When substitutional Nb on the Pb site in rhombohedral PZT 50/50 (space group No. 160) (on the 3a site with 9 O neighbours at a mean 2.77 Å) is calculated with r²SCAN, the shortest Nb–O bond length, q = 0 is 2.10 angstrom, the niobium displacement from the lattice site in the 0 charge state is 1.14 angstrom, the shortest Nb–O bond length, q = -1 is 2.12 angstrom and the niobium displacement from the lattice site in the -1 charge state is 1.20 angstrom.